PBEsol + transition-state theory with r2SCAN vibrations run on the Si vacancy on Si-terminated fluorite CoSi2(311), ideal cut, lowest-energy termination (remark: the same calculation in r2SCAN missed its lab check on pure metals' adatoms; the vibrations may not be converged with the k-points; this ideal face wouldn't be stable in equilibrium) finished: log10 of the [0-11]-direction defect diffusion coefficient in cm²/s at 300 °C = -6.9, common logarithm of the surface mass-transport product δD (cm³/s) for diffusion along [0-11] in stoichiometric material at 100 °C = -23.5, common logarithm of the surface mass-transport product δD (cm³/s) for diffusion along [0-11] in stoichiometric material at 300 °C = -19.3, common logarithm of the surface mass-transport product δD (cm³/s) for diffusion along [0-11] in stoichiometric material at 400 °C = -18.2
PBEsol + transition-state theory with r2SCAN vibrations run on Ta adatom on Ta₂Si(211) (CuAl₂-type, Si-terminated), unreconstructed (remark: the same calculation in r2SCAN missed its lab check on pure metals' adatoms; its lowest form is Ta on Si's site plus Si adatom; another, rearranged cut of this plane is lower; this ideal face wouldn't be stable in equilibrium) finished: log10 of the [-111]-direction defect diffusion coefficient in cm²/s at 300 °C = -13.6, common logarithm of the surface mass-transport product δD (cm³/s) for diffusion along [-111] in stoichiometric material at 100 °C = -42.8, common logarithm of the surface mass-transport product δD (cm³/s) for diffusion along [-111] in stoichiometric material at 300 °C = -31.5, common logarithm of the surface mass-transport product δD (cm³/s) for diffusion along [-111] in stoichiometric material at 400 °C = -28.4
r2SCAN + transition-state theory with r2SCAN vibrations run on TaSi2 (P6222), Ta-Si divacancy (remark: this method missed its lab check on diffusion in compounds; a lower path may exist) finished: log10 of the defect diffusivity in the basal plane in cm²/s at 300 °C = -28.5
r2SCAN + transition-state theory with r2SCAN vibrations run on Ni₂Al₃ (P-3m1), Al vacancy (remark: this method missed its lab check on diffusion in compounds) finished: log₁₀ of the defect's own diffusivity parallel to c (cm²/s, not multiplied by defect concentration) at 300 °C = -10.6
RPBE + transition-state theory with r2SCAN vibrations run on surface vacancy V_Al on Al/Cu-terminated CuAl(20-1) (C2/m phase), ideal cut, cell with β = 125° (remark: the same calculation in r2SCAN missed its lab check on pure metals' adatoms; a lower form of the defect may exist; another, rearranged cut of this plane is lower; this ideal face wouldn't be stable in equilibrium) finished: log10 of the [0-10]-direction defect diffusion coefficient in cm²/s at 300 °C = -9.0, common logarithm of the surface mass-transport product δD (cm³/s) for diffusion along [0-10] in stoichiometric material at 100 °C = -31.3, common logarithm of the surface mass-transport product δD (cm³/s) for diffusion along [0-10] in stoichiometric material at 300 °C = -23.7, common logarithm of the surface mass-transport product δD (cm³/s) for diffusion along [0-10] in stoichiometric material at 400 °C = -21.6
r2SCAN + transition-state theory with r2SCAN vibrations run on single aluminum atom adsorbed on the Al-terminated (110) facet of Al₃Nb in the D022 phase, most stable termination, unreconstructed (remark: this method missed its lab check on pure metals' adatoms) finished: log10 of the [-110]-direction defect diffusion coefficient in cm²/s at 300 °C = -9.2, common logarithm of the surface mass-transport product δD (cm³/s) for diffusion along [-110] in stoichiometric material at 100 °C = -29.2, common logarithm of the surface mass-transport product δD (cm³/s) for diffusion along [-110] in stoichiometric material at 300 °C = -21.9, common logarithm of the surface mass-transport product δD (cm³/s) for diffusion along [-110] in stoichiometric material at 400 °C = -19.9
RPBE + transition-state theory with r2SCAN vibrations run on IrAl (Pm-3m), Al vacancy (remark: the same calculation in r2SCAN missed its lab check on diffusion in compounds) finished: log₁₀ of the defect's own diffusivity (cm²/s, not multiplied by defect concentration) at 300 °C = -20.4
r2SCAN + transition-state theory with r2SCAN vibrations run on silicon vacancy at the calcium-terminated (010) face of CaSi in the CrB structure, most stable termination, unreconstructed (remark: this method missed its lab check on pure metals' adatoms; uses lower magnetic states in which it wasn't relaxed) finished: log10 of the [001]-direction defect diffusion coefficient in cm²/s at 300 °C = -19.5, common logarithm of the surface mass-transport product δD (cm³/s) for diffusion along [001] in stoichiometric material at 100 °C = -50.7, common logarithm of the surface mass-transport product δD (cm³/s) for diffusion along [001] in stoichiometric material at 300 °C = -36.1, common logarithm of the surface mass-transport product δD (cm³/s) for diffusion along [001] in stoichiometric material at 400 °C = -32.0